Simulation summary

α-cristobalite SiO2(101) with 4.9 single silanols per nm², reaction O-SiMe3* + Hf(NEtMe)4 → O-Hf(NEtMe)3* + SiMe3(NEtMe) (inhibitor's displacement; following O-H* + SiMe3(NMe2) → O-SiMe3* + HNMe2; the grafted Si is bonded to one O of the surface), 1.63 nm² cell; r2SCAN+rVV10 (remark: not checked against measurements; a higher saddle may lie on the way); barrier height referenced to the adsorbed state 2.32 eV; ETS relative to separated reactants 1.17 eV
gaseous SiMe3(acac)⁺, doublet, in loosely held pieces, cation of: (acetylacetonato)trimethylsilane; ωB97X-D3(BJ); E_ZPE 6.021 eV
amorphous HfO2 surface with an OH density of 6.7 nm⁻², reaction O-H* + MoCl5 → O-MoCl4* + HCl, 1.19 nm² cell; rev-vdW-DF2//r2SCAN+rVV10 (remark: not checked against measurements; one patch of a glass that a learned potential made; other bonds change too); E(adsorbed products) − E(separated reactants) -1.87 eV; E(separated products) − E(separated reactants) -1.34 eV; desorption energy of the gaseous by-product 0.53 eV
monoclinic (P21/c) ZrO2 with Ba on 3.12% of the cation sites and compensating vacancies on 1.56% of the O sites, clamped to the polar phase's (111) plane at +1% biaxial strain, in its own lowest orientation, one quasi-random Zr31BaO63 cell; HSE06 on r2SCAN+rVV10 geometries (remark: not checked against measurements); theoretical energy gap (counting any defect levels) 5.32 eV
OH-terminated amorphous Al2O3 (7.2 OH nm⁻²), F atom (bonded to Ta, and to Al of the surface) of intact adsorbed TaF5, coverage 0.90 per nm²; PBEsol ΔSCF on r2SCAN+rVV10 geometries (remark: its lab check passed, but had no case like this; one small patch, and a learned potential made the glass; the surface is metastable, as it has a lower form; a bond of the surface opens); F 1s core-electron binding energy (CEBE) from the adsorbate-free substrate's vacuum level on a scale anchored to one measured line 690.17 eV
reaction Rh(CH2CHCHCH2)Cp(g) + 18 N2O(g) → Rh(s) + 9 CO2(g) + 11/2 H2(g) + 18 N2(g); CCSD(T) with measured sublimation enthalpies; enthalpy change of the reaction at 298 K -55.19 eV
wurtzite Al0.75Sc0.25N with substitutional Ca (2.08% of cations) and substitutional O (2.08% of anions), stress-free, one quasi-random Al35Sc12CaN47O cell; DFT-LDA (remark: the same calculation in r2SCAN+rVV10 missed its lab check); thickness-mode electromechanical coupling coefficient kt² 20.2 %
pristine Co(0001), Cl atom (in Cl2Si; bonded to Si) of reacted SiHCl3 (split into Cl2Si (on Co), H (on Co) and Cl (on Co)), coverage 1.19 per nm²; RPBE ΔSCF on r2SCAN+rVV10 geometries (remark: its lab check passed, but had no case like this; other products may be lower); Cl 2p3/2 XPS peak position on a Fermi-referenced binding-energy scale calibrated with one measured line 198.92 eV
aqueous reaction H2O + Si(OH)3(OSi(OH)2(NHSiH3)) → SiH3(NH2) + Si(OH)3(OSi(OH)3), undissociated molecules at 1 mol/L in pure water, no explicit solvent; PBE0-D3(BJ)/SMD//B3LYP-D4 (remark: checked against only a few measurements); free-energy change ΔG from reactants to products at 25 °C -29.1 kJ mol⁻¹
gas-phase oxygen atom transfer reaction Co(CO)2(NO) + N2O → CoO(CO)2(NO) + N2; ωB97M-V//ωB97X-D3(BJ) (remark: this method missed its lab check on activation energies; spin-contaminated; a lower saddle may exist; one step's saddle wasn't found in DFT); ΔHTS (T = 298 K, triplet, step 1/2, rel. to separated reactants) 102.8 kJ mol⁻¹
gaseous ZrCl(NEt2), name: chloro(diethylamido)zirconium; ωB97M-V//ωB97X-D3(BJ) (remark: not checked against measurements; a ground state's spin is unsure); adiabatic electron affinity EA_ad 0.88 eV
monolayer of MoS2, recoil ejection of S from the surface, kick along the outward normal to the S atom, which has 3 S-Mo bonds to the surface and is outermost, 1.40 nm² cell at 0 K; r2SCAN molecular dynamics (remark: not checked against measurements); Eth for recoil ejection 6.35 eV; recoil threshold energy normalised by the frozen-atom removal energy 1.05
(Y, Ta)-codoped t-ZrO2 (P42/nmc) with dopants on 6.25% and 6.25% of cation sites, respectively, clamped to the polar phase's (001) plane at 0% biaxial strain, in its own lowest orientation, one quasi-random Zr28Y2Ta2O64 cell; r2SCAN+rVV10 (remark: this method missed its lab check); relative energy with respect to the ferroelectric Pca2_1 film 22.0 meV per formula unit
gas-phase dipolar dissociation e⁻ + Nb(SiH3)F4 → NbF4⁻ + SiH3⁺ + e⁻; B2GP-PLYP-D3(BJ)//ωB97X-D3(BJ) (remark: not checked against measurements); thermochemical threshold Eth(0 K) 8.26 eV
the first transition state in the aqueous cleavage of the Ti-O bond of Ti(OH)3-OTi(OH)3 (a cluster model of TiO2) by H2PO4⁻, 3 further explicit waters, etchant at 1 mol/L, a path on which the metal first binds the new group; at this point: Ti-O forms; B3LYP-D4/C-PCM; r(Ti–O_leaving) 1.827 Å; imaginary frequency (absolute value) 84 cm⁻¹; internuclear distance of the nascent Ti–O bond 2.845 Å; ∠(incoming group···central atom–leaving group) 80 °
fluorinated monoclinic ZrO2(-111), with 18.0 F per nm², reaction Zr(hfac)* + F* + Hhfac(g) → Zr(hfac)2* + HF(g) at a top Zr atom (originally bonded to already come out onto the surface, 6.4 Å from its site, and has 6 F), in a rebuilt form of the surface, 1.33 nm² cell; rev-vdW-DF2//r2SCAN+rVV10 (remark: not checked against measurements; crowded by its periodic images; the surface has many rebuilt forms, and lower ones may exist; the surface is metastable, as it has a lower form); ΔE_rxn for the ligand-uptake step -0.43 eV